DFT results

GaAlO3 [Pna21], electrons / r2SCAN + SOC / Seebeck coefficient at 600 K (doping 1e+18 per cm³) -449 μV/K / Seebeck coefficient at 600 K (doping 1e+19 per cm³) -255 μV/K / Seebeck coefficient at 600 K (doping 1e+20 per cm³) -94 μV/K
Pt₂Ge [#139] / r²SCAN / resistivity rise at 300 K 0.35 % per K / resistivity at 77 K 1.2 μΩ cm / resistivity of 8nm wire along best of three axes at 300 K 13 μΩ cm / current weighted mean free path at 300 K 24 nm / Drude lifetime at 300 K 16 fs / electronic thermal conductivity by Wiedemann Franz at 300 K 120 W/(m K)
RuSn₂ [#140] / PBEsol + SOC / superconducting gap 0.28 meV / gap spread 110 % / London penetration depth 47 nm / coherence length 280 nm / Sommerfeld coefficient with phonon enhancement 6.7 mJ/(K² mol of formula units) / states of both spins at Fermi level 0.59 per eV per atom
NdNi₂In [#51] / r²SCAN / phonon energy below which half of the resistivity at 77 K lies 11 meV
lithium zinc germanate [#31] / r²SCAN / rms displacement along one axis at 0 K (Li) 0.078 Å / rms displacement along one axis at 0 K (Zn) 0.043 Å / rms displacement along one axis at 0 K (Ge) 0.036 Å / rms displacement along one axis at 0 K (O) 0.055 Å
titanium oxysulfate [#15], n-type conduction / r2SCAN + SOC / highest power factor over relaxation time (300 K) 16 ×10¹⁰ W/(m K² s) / highest power factor over relaxation time (600 K) 23 ×10¹⁰ W/(m K² s) / highest power factor over relaxation time (900 K) 24 ×10¹⁰ W/(m K² s)
Cu₂ZnMnS₄ [#121] / r²SCAN / rms displacement at 298 K (S, c) 0.106 Å / rms displacement at 298 K (S, perpendicular to c) 0.107 Å
tetragonal niobium oxyphosphate, T = 600 K / r²SCAN / lattice thermal conductivity 4.7 W/(m K) / isotopically pure lattice thermal conductivity 4.7 W/(m K) / lattice thermal conductivity in 100 nm grains 3.9 W/(m K) / lattice thermal diffusivity 1.6 mm²/s / isochoric heat capacity 2.96 MJ/(m³ K) / heat capacity weighted anharmonic linewidth percent of frequency 3.2